Calculations on an O atom (bonded to 1 In and 3 Zn at 1.93 to 2.18 Å) in amorphous InGaZnO4 of low density (4.75 g/cm³) (defect-free, quenched sample 1) with HSE06 on r²SCAN geometries (remark: such values missed their lab check; a learned potential made the glass) yield a NQCC C_Q for ¹⁷O of 2.18 MHz.